DFT results

Within HSE06+D3(BJ), C<sub>2</sub>Cl<sub>3</sub>N [P2<sub>1</sub>/c] (at 1.5 GPa) is found to have an electron effective mass m* of 1.18 m₀.
ordered CaTe<sub>0.5</sub>Se<sub>0.5</sub> [P4/mmm] was studied in HSE, where its computed band gap equals 0.86 eV.
Within GGA-PBEsol, In2ScBN4 [R3m] is found to have an atomic volume of 12.8 Å³ per atom.
Within revM06, SrSbO3 [C2/m] (on the lattice of SrBiO3) is found to have a computed band gap of 3.61 eV.
Cu<sub>3</sub>ZnAl<sub>2</sub> [Immm] was studied in GGA-PBEsol, where its computed band gap equals 0.00 eV.
Within WC, Ba<sub>5</sub>LiZn<sub>4</sub> [P4/mmm] is found to have an atomic volume of 31.2 Å³ per atom.
TaMnAu<sub>6</sub> [C2/m] was studied in HSE, where its computed band gap equals 0.00 eV.
Cr<sub>2</sub>ZnN [P6<sub>3</sub>/mmc] was studied in LAK, where its electronic DOS in a window of about ±0.2 eV centered on the Fermi energy equals 0.685 states/eV per atom.
Within HSE, K<sub>3</sub>Ag<sub>2</sub>AuAs<sub>2</sub> [P2/c] is found to have a relative energy vs. C2/m ordering of 0.421 meV/atom.
Within GGA-PBEsol, AsIn<sub>2</sub>AlO<sub>6</sub> [R3] is found to have a computed band gap of 2.15 eV.
C11b Cr2Al [I4/mmm] (-1% uniaxial strain along [100]) was studied in HSE, where its computed band gap equals 0.00 eV.
IrNi<sub>2</sub>Si<sub>4</sub> [R-3m] was studied in GGA-PBEsol, where its formation enthalpy equals -0.51 eV atom⁻¹.
Within TASK, B1 USb is found to have a magnetization M of 1.44 Bohr magnetons per atom.
CsInSnF<sub>6</sub> [P312] was studied in HSE, where its density ρ equals 3.706 g/cm3, its average nearest-neighbor distance ⟨d<sub>NN</sub>⟩ equals 2.189 Å, its unit-cell parameter a equals 6.568 Å, its length of lattice vector c equals 5.761 Å and its average distance from the In site to its 6 nearest neighbors equals 2.731 Å.
Within r2SCAN+SOC, Ni2In-type MnFeGe is found to have an electronic DOS in a window of about ±0.2 eV centered on the Fermi energy of 0.908 states/eV per atom, a maximum local spin moment of 3.564 μB and a largest single-atom μ<sub>orb</sub> (magnitude) of 0.067 μB.
Pb<sub>3</sub>Sn<sub>2</sub>CdTe<sub>6</sub> [C2/m] (at 1.5 GPa) was studied in HSE, where its unit-cell parameter a equals 19.50 Å, its length of lattice vector b equals 4.471 Å, its length of lattice vector c equals 8.944 Å, its density ρ equals 7.618 g/cm3, its average nearest-neighbor distance ⟨d<sub>NN</sub>⟩ equals 3.112 Å and its d<sub>min</sub>(Cd–first shell) equals 3.042 Å.
Ba2Pb2Sb2O [I4/mmm] was studied in SevenNet-l3i5 (machine-learned potential), where its atomic volume equals 31.8 Å³ per atom.
Within rev-vdW-DF2, VPt<sub>2</sub>Se<sub>3</sub>Te<sub>3</sub> [Cm] is found to have a magnetization M of 0.17 Bohr magnetons per atom.
ordered NbSn<sub>1.5</sub>Ge<sub>0.5</sub> [Fdd2] (-1.2% uniaxial strain along [001]) was studied in r2SCAN+D3(BJ), where its electronic DOS in a window of about ±0.4 eV centered on the Fermi energy equals 0.484 states/eV per atom.
Within HSE, CsNaBr2 [P4/nmm] (-1.5% biaxial strain in the (001) plane) is found to have an electron effective mass m* of 0.37 m₀.
Within r²SCAN, Zn<sub>2</sub>In<sub>2</sub>As<sub>2</sub>SeS [Pm] (+1.12% shear strain between [100] and [010]) is found to have an average nearest-neighbor distance ⟨d<sub>NN</sub>⟩ of 2.479 Å, a d<sub>min</sub>(Zn–first shell) of 2.419 Å and a longest Zn bond length in the first coordination shell of 2.583 Å.
Within SCAN, NiRh<sub>2</sub>Ti<sub>3</sub> [P-3m1] (on the lattice of NiRh2Al3) is found to have an electronic DOS in a window of about ±0.2 eV centered on the Fermi energy of 0.945 states/eV per atom.
ZrRuAs [P-62m] was studied in AM05, where its atomic volume equals 16.0 Å³ per atom.
CrFe<sub>3</sub>S<sub>6</sub> [R-3] was studied in GGA-PBEsol, where its density ρ equals 4.882 g/cm3, its average nearest-neighbor distance ⟨d<sub>NN</sub>⟩ equals 2.229 Å, its unit-cell parameter a equals 5.801 Å, its length of lattice vector c equals 14.42 Å and its average distance from the Fe site to its 6 nearest neighbors equals 2.250 Å.